Crystal  Symmetry  Case  Method  Remark  Calculated VBM–CBM gap [eV]  experiment
C54 TiSi₂  No. 70  +2% uniaxial strain along [001]  LDA  -  0.00  unstrained TiSi2 (face-centred orthorhombic, Fddd): band gap 0 eV (a metal, no gap)
triclinic ordered Si₀.₅Ge₀.₅  No. 1  at 2.5 GPa  PBE  -  0.00  Si0.5Ge0.5 (alloy, amorphous): optical gap 1.43 eV (film, hydrogenated a-Si,Ge:H, about 50 at.% Ge, magnetron sputtered, Tauc plot)
monoclinic NbMoTiVO₈  No. 8  -  PBE  doubtful  0.00  -
monoclinic Hf₃ScTi₄Si₈  No. 6  +1.6% biaxial strain in the (001) plane  PBEsol  -  0.00  -